First-principles data

r2SCAN+rVV10 predicts that Fe2AlN3 in P3m1 has a calculated least direct gap of 0.86 eV.
r²SCAN gives Hg1 Mn1 O6 Te1 (0001) in P312 (on: cation) an adsorption energy of H2O on a metal or metalloid ion of -1.11 eV, an adsorption energy of NH3 on a metal or metalloid ion of -1.63 eV and an adsorption energy of H2O on a metal or metalloid ion less that of NH3 of 0.52 eV.
r²SCAN predicts that Ni2 Th1 Y2 in Immm has a bulk modulus of 69 GPa.
r2SCAN+rVV10 gives GdSnMoI7O24 in P1 a shear modulus of 16 GPa and a Young's modulus of 41 GPa.
r2SCAN+rVV10 gives Bi3Se3S in P21/m a bulk modulus of 42 GPa.
HSE06 predicts that monoclinic Y2O3 in C2/m has a calculated least direct gap of 5.82 eV. Measurements on Y2O3 (Ia-3) find a band gap of 5.6 eV (approximate).
r²SCAN predicts that Bi1 C1 Nb2 in P-3m1 has a density of 9.27 g/cm³, an energy above competing phases of 60 meV/atom, a cohesive energy of 6.07 eV/atom and a states at Fermi level of 0.44 per eV per atom.
r²SCAN gives Ra2ZrTaO6 in R-3m a density of 9.26 g/cm³, an energy above competing phases of 28 meV/atom, a cohesive energy of 6.64 eV/atom and a states at Fermi level of 0.21 per eV per atom.